Computed values

* 3C-AlN: HSE06@PBE calculated electronic band gap 4.62 eV; vs measured: band gap = 5.34 eV (zinc blende, indirect)